formula, symmetry, system, theory, remark, isotropic hyperfine parameter a for zirconium-91 [MHz]
monoclinic O2Zr, P2_1/c, "Sc_Zr-Cl_O pair, charge -1, spin 1/2, on the O site with 3 Zr at a mean 2.09 Å, about C1 symmetry, nucleus: Zr with 6 O at 2.11 to 2.28 Å and 1 Cl at 2.44 Å, with the most spin", PBEsol on HSE06 geometries, "hardly checked against measurements for such a metal; much of the isotropic part may be the PAW potential's error; the isotropic part is numerically unsure by about 3 MHz; the orbital term is left out, and may be large; the isotropic part lacks core polarization", 32.9
ordered Hf0.5Zr0.5O2, Pc, "F_O-F_O pair, polar orthorhombic phase, Hf and Zr in alternate (001) planes, charge +1, spin 1/2, on the O site with 1 Hf and 2 Zr at a mean 2.11 Å and the O site with 2 Hf and 1 Zr at a mean 2.11 Å, about C1 symmetry, nucleus: Zr with 7 O at 2.06 to 2.26 Å, 3.42 Å from the atom with the most spin", DD-PBE0 on HSE06 geometries, "hardly checked against measurements for such a metal; this charge is never the stable one; much of the isotropic part may be the PAW potential's error; the isotropic part is numerically unsure by about 3 MHz; the orbital term is left out, and may be large; the isotropic part lacks core polarization", -15.6